Calculated properties

tetragonal strontium iron cobalt silicide (SrFeCoSi2) [I-4m2] was studied in hybrid DFT (HSE06), where its theoretical bandgap energy equals 0.00 eV.